According to r2SCAN, Ag3Cu2 in C2/m has a mean separation ⟨d⟩ between silver and its 12 closest neighbors of 2.779 Å.
At the r2SCAN level, orthorhombic Ti₃Ag₅ in Amm2 shows a mean separation ⟨d⟩ between silver and its 12 closest neighbors of 2.895 Å.
At the r2SCAN level, monoclinic Ni₈AgAu in P2/m shows a mean separation ⟨d⟩ between silver and its 12 closest neighbors of 2.672 Å and a mean separation ⟨d⟩ between gold and its 12 closest neighbors of 2.666 Å.
According to r2SCAN, orthorhombic Pt₄CuAgGa₂ in Cmmm has a mean separation ⟨d⟩ between silver and its 12 closest neighbors of 2.775 Å.
According to r2SCAN, monoclinic Cu₃AgIn in Cm has a mean separation ⟨d⟩ between silver and its 12 closest neighbors of 2.764 Å and a mean separation ⟨d⟩ between copper and its 12 closest neighbors of 2.748 Å.